Simulation summary

monoclinic BaHfSi2O7 (space group #5) by r²SCAN => formation energy per atom -3.29 eV per atom
Fr$_2$LaInCl$_6$ (space group Fm$\bar{3}$m, cubic) by r2SCAN+rVV10 => formation energy per atom -2.22 eV per atom
monoclinic AgIrCl6 (space group #5) by r2SCAN+rVV10 => formation energy per atom -0.65 eV per atom
VW$_2$Cr (space group P4/mmm, tetragonal) by r²SCAN => formation energy per atom 0.01 eV per atom
YCuIn$_2$ (space group I4/mmm, tetragonal) by r²SCAN => formation energy per atom -0.45 eV per atom
C15H12BF4N3O (space group P-1) by r2SCAN+rVV10 => formation energy per atom -0.50 eV per atom
Au$_5$Zn$_2$Al (space group Pbam, orthorhombic) by r²SCAN => formation energy per atom -0.23 eV per atom
Rb2NpSi3O9 (space group P63/m) by r²SCAN => formation energy per atom -3.03 eV per atom
Y$_3$ZnIn$_2$ (space group P4/mmm, tetragonal) by r²SCAN => formation energy per atom -0.55 eV per atom
BaPt2Ge2 (space group I4/mmm) by r²SCAN => formation energy per atom -0.77 eV per atom
Sc$_2$NiRu (space group P4/mmm, tetragonal) by r²SCAN => formation energy per atom -0.58 eV per atom
Sr$_2$Au$_6$In (space group P$\bar{3}$m1, trigonal) by r²SCAN => formation energy per atom -0.60 eV per atom
α-MnTe (space group P6$_3$/mmc, hexagonal) by r²SCAN => formation energy per atom -0.56 eV per atom [lab value: formation enthalpy = -26.6 kcal/mol (298 K, calorimetry)]
Rh$_2$IrIn$_4$ (space group R$\bar{3}$m, rhombohedral) by r²SCAN => formation energy per atom -0.39 eV per atom
Cs$_2$PaTeI$_5$ (space group I4mm, tetragonal) by r2SCAN+rVV10 => formation energy per atom -1.39 eV per atom
YScRhCu (space group F-43m) by r²SCAN => formation energy per atom -0.57 eV per atom
LiPa$_2$Br$_{11}$ (space group Ibam, orthorhombic) by r2SCAN+rVV10 => formation energy per atom -1.52 eV per atom
rhombohedral K3CeCl6 (space group #148) by r2SCAN+U => formation energy per atom -2.43 eV per atom
C$_7$H$_6$N$_4$S (space group P$\bar{1}$, triclinic) by r2SCAN+rVV10 => formation energy per atom 0.12 eV per atom
CrHfF6 (space group I4/mmm) by r2SCAN+U => formation energy per atom -3.54 eV per atom
Sr$_2$NiAgN (space group P4/mmm, tetragonal) by r²SCAN => formation energy per atom -0.46 eV per atom
AcFe$_2$Cl$_8$ (space group P$\bar{1}$, triclinic) by r2SCAN+U+rVV10 => formation energy per atom -1.68 eV per atom
Y$_3$ScMg (space group C2/m, monoclinic) by r²SCAN => formation energy per atom 0.01 eV per atom
ordered Zr$_2$Ga$_{0.5}$Al$_{0.5}$ (space group P4/mcc, tetragonal) by r²SCAN => formation energy per atom -0.44 eV per atom